DFT results

## Tl2LiYI6 [Fm-3m]
PBEsol results
volume: 38.6 Å³ per atom

## Al₃P₂Sb [I4̄m2], +1% uniaxial strain along [001]
PBEsol results
volume: 23.2 Å³ per atom

## AuBiOSe [P4/nmm]
HSE06+D3(BJ) results
mean electron effective mass: 0.22 electron masses

## Al₄PdRu₃ [Pmmm]
PET-MAD-S 1.6 (machine-learned potential) results
volume: 13.4 Å³ per atom

## Hf₂InN [R3m]
mBEEF results
calculated band gap: 0.00 eV

## K4Au4SeS3 [Pm]
PBEsol results
transverse speed of sound in a polycrystal: 0.980 km/s
elastic Debye temperature: 104.0 K

## CuLaS₃Sn [P2₁/m], -1% biaxial strain in the (001) plane
vdW-DF-cx results
energy relative to the unstrained cell: 0.686 meV/atom
mean in-plane stress, positive in tension: -0.572 GPa

## Cd₃S₅SeZn₃ [P3m1]
PET-OMAD-S (machine-learned potential) results
elastic constant C44: 19.08 GPa
Poisson's ratio (Hill average): 0.344
longitudinal speed of sound in a polycrystal: 4.445 km/s
transverse speed of sound in a polycrystal: 2.166 km/s
elastic Debye temperature: 256.8 K

## tricalcium aluminate [I4/mmm]
r2SCAN results
lattice constant a: 3.655 Å
lattice constant c: 18.89 Å
density: 3.556 g/cm³
mean distance to the nearest neighbour: 1.958 Å
experiment: Ca3Al2O6 (phase not stated): density 3.038 g/cm³ (298 K, cubic)

## AlPd₄ZnZr₂ [P3̄m1]
PET-OMat-S (machine-learned potential) results
lowest optical phonon at the zone centre (negative if imaginary): 73.35 cm⁻¹

## ScBi2S4Br [C2/m]
BEEF-vdW results
formation energy: -1.02 eV per atom

## PtW [Amm2]
r²SCAN+rVV10 results
density of states within about 0.2 eV of the Fermi level: 0.528 states/eV per atom

## Ca4Ta2O9 [P63/m]
r²SCAN+rVV10 results
volume: 13.7 Å³ per atom

## FeV₂ [P3̄m1], at 5 GPa
HSE06 results
calculated band gap: 0.00 eV

## Cl₂HgO₂PbSn [Cm]
LDA results
remark: doubtful: the cell and its end members may not have kept one structure
energy of mixing from Pb2HgO2Cl2 and Sn2HgO2Cl2 in the C2/m structure: -4.613 meV/atom

## zinc-blende magnesium telluride, +2.25% shear strain between [001] and [110]
PBEsol results
mean electronic relative permittivity: 5.653
long-wavelength refractive index (mean over directions): 2.377